Computed values

Si/Ti-terminated Ti₅Si₃(0001) with one outermost Si atom replaced by Cu; r²SCAN+rVV10 on rescaled rev-vdW-DF2 geometries (remark: the same calculation in rev-vdW-DF2 missed its lab check on pure metals; the slab may have a lower magnetic state); substitution energy (Cu taken from solid Cu, Si returned to solid Si): 2.21 eV; segregation energy (from the like site 5.1 Å deep, negative if this site is favored): 0.00 eV
substitutional Rh atom in the topmost atomic layer of the stepped Ru(101̄5) surface; r²SCAN+rVV10 on rescaled rev-vdW-DF2 geometries (remark: the same calculation in rev-vdW-DF2 missed its lab check on pure metals); substitution energy (Rh taken from solid Rh, Ru returned to solid Ru): -0.44 eV; segregation energy (from the like site 3.9 Å deep, negative if this site is favored): -0.42 eV
H substituted for one Si atom in the top plane of the Si-terminated C49-TiSi₂(021) surface, axes a < c < b, H sits at the side of the vacancy, whose formation is included; BEEF-vdW on rescaled rev-vdW-DF2 geometries (remark: the same calculation in rev-vdW-DF2 missed its lab check on pure metals; the real surface would probably be partly covered by its own adatoms); substitution energy (H taken from gaseous ½ H2, Si returned to solid Si): 0.09 eV; segregation energy (from the like site 5.4 Å deep, negative if this site is favored): -1.56 eV